| formula | space group | system | method | remark | result |
|---|---|---|---|---|---|
| cubic GaGd3O | No. 221 | - | GGA-PBEsol | doubtful: the average over energy may be far from the value at the Fermi level itself, and can even change the other way | electronic density of states near the Fermi level (within about 0.4 eV) 1.461 states/eV per atom |
| tetragonal B2BaCo2 (100) surface | No. 139 | 12.6 Å film | HSE06 hybrid DFT | doubtful: it includes the strain energy of another functional's geometry | surface energy per unit area 1.8 J m⁻² |
| tetragonal AuTi2 (001) surface | No. 139 | 16.7 Å film | r2SCAN meta-GGA | - | surface energy per unit area 2.9 J m⁻² |
| hexagonal LaN3Zn3 | No. 194 | substitutional copper on the zinc site (4-fold site), 1 in 18 | WC | doubtful: it includes the strain energy of another functional's geometry | substitutional energy 1.7 eV |
| monoclinic Pb3Se2SnTe2 (010) surface | No. 8 | 8.8 Å film | HISS | - | calculated band gap 1.5 eV |
| tetragonal Mg2NbPd3 (101) surface | No. 123 | 14.1 Å film | OFR2 | - | WF 3.9 eV |
| cubic InIr4Se8 (001) surface | No. 216 | 15.9 Å film | HSE06 hybrid DFT | doubtful: it includes the strain energy of another functional's geometry | surface energy per unit area 0.4 J m⁻² |
| hexagonal Ga3OZr5 | No. 193 | - | HSE06 hybrid DFT | - | electronic density of states near the Fermi level (within about 0.4 eV) 0.425 states/eV per atom |
| tetragonal In3Sn | No. 139 | - | HISS | - | calculated band gap 0.0 eV |
| orthorhombic Ba2CuO3 | No. 71 | substitutional scandium on the copper site, 1 in 5 | HSE06 hybrid DFT | doubtful: it includes the strain energy of another functional's geometry | substitutional energy -5.6 eV |
| rhombohedral Fe3Mg2P | No. 166 | substitutional indium on the magnesium site, 25% In | PBEsol+DMFT | not the ground state | largest long-lived d-shell local moment in the paramagnetic state 1.235 Bohr magnetons; largest equal-time local magnetic moment of any d shell 2.022 Bohr magnetons |
| tetragonal AlFe4Hf5 | No. 123 | - | GGA-PBEsol | - | unit cell dimension a 3.113 angstrom; lattice parameter c 16.10 angstrom; theoretical density 12.17 g/cc; average nearest-neighbor distance 2.697 angstrom; minimum nearest-neighbour distance 2.658 angstrom |
| monoclinic HOSeY | No. 11 | - | GGA-PBEsol | - | volume per atom 16 A^3/atom |
| tetragonal CoCrMn2 | No. 123 | - | r2SCAN meta-GGA | doubtful: it includes the strain energy of another functional's geometry | ΔE_f -0.1 eV atom⁻¹ |
| cubic CuSe4Ta4Te4 | No. 216 | neutral selenium monovacancy, 52-atom cell, from the pure elements | GGA-PBEsol | - | defect formation enthalpy ΔH_f 3.7 eV |
| rhombohedral F6MnNi | No. 148 | - | GGA-PBEsol | doubtful | effective mass of electrons 1.51 m_e |